crystal & space group & case & functional & remark & result \\
\hline
NiCu & C2/m & uniaxially strained by -2.4% along [010] & LDA & - & mean Fermi velocity ⟨vF⟩ 2.462 10⁵ m/s; energy relative to the unstrained structure 5.024 meV per atom; σ_uniaxial (tensile > 0) -6.486 GPa \\
TaN & P6₃mc & - & PBEsol & doubtful & mean Fermi velocity ⟨vF⟩ 3.218 10⁵ m/s \\
HfMoN₂ & P-3m1 & - & PBEsol & - & mean Fermi velocity ⟨vF⟩ 3.939 10⁵ m/s \\
PtCoOSe & R3m & - & r²SCAN & - & mean Fermi velocity ⟨vF⟩ 4.279 10⁵ m/s \\